| formula | symmetry | functional | result |
|---|---|---|---|
| NbIrNi4 | F-43m | PET-OMat-S (machine-learned potential) | incompressibility 236 GPa |
| Ga3AgAs2Se2 | P-4m2 | r2SCAN | directional harmonic mean hole mass ⟨1/mh*⟩⁻¹ 0.141 m_e |